We ran DFT-r2SCAN on Ga$_4$GeSb$_2$Te (No. 121) and found that its a-axis length is 6.048 Å and its cell parameter along the c axis is 12.10 Å.
When substitutional tungsten on the vanadium site (site 2 of 4) in HfTa$_3$V$_4$C$_8$ (No. 6) (substitution level 1/8) is calculated with DFT-PBEsol, the DOS within ~0.4 eV of E$_F$ is 0.409 states/eV per atom.
We ran DFT-HSE06 on the (100) surface plane of TiAl$_3$N$_4$ (No. 139) (6.2 Å thick film) and found that its calculated electronic band gap is 0.0 eV.
We ran DFT-r2SCAN on Sc$_4$InSeS$_2$ (No. 10) and found that its a-axis length is 6.699 Å, its b is 3.706 Å, its cell parameter along the c axis is 6.799 Å, its ρ$_{calc}$ is 4.531 g cm⁻³, its average nearest-neighbor distance is 2.659 Å and its average bond length from In to its 6 closest atoms is 2.834 Å.
When a neutral zirconium monovacancy (VZr) in yttrium zirconium indium oxide Y2ZrInO (P4/mmm) (30-atom supercell, referenced to the pure elements) is calculated with OFR2 (remark: doubtful: it includes the strain energy of another functional's geometry), the defect formation enthalpy ΔH$_f$ is 0.5 eV.
We ran DFT-r2SCAN on Co8Mn3AlGa4 (Pm-3m) and found that its magnetization M is 0.9 μB per atom.
We ran TASK on the (110) surface plane of RbPS$_3$ (No. 71) (10.7 Å thick film) and found that its ionization potential (IP) is 5.5 eV.
When the (100) surface of CrP (I41md) (6.0 Å film) is calculated with DFT-PBEsol (remark: doubtful), the surface energy γ is 2.6 J m⁻².